DFT results

When CdSr₃C₄N₈ in R3̄m is calculated with HSE06, the theoretical band gap is 4.16 eV.
We ran r2SCAN on Zr₂ScN₂ in Immm and found that its theoretical band gap is 0.00 eV.